* slab model of the orthorhombic Pca21 HfO2 (010) surface (free-standing, 6 cation layers), polar axis c, 2×1 cell, bare, doped with 1 Si for Hf per 53 Å² cell, dopants in the second cation layer at the face with the higher vacuum level before doping: one-shot HSE06 on r2SCAN+rVV10 orbitals and geometries (remark: the same calculation in r2SCAN+rVV10 missed its lab check) segregation energy E_seg with respect to the middle of the film (negative values favor segregation) -0.350 eV per Si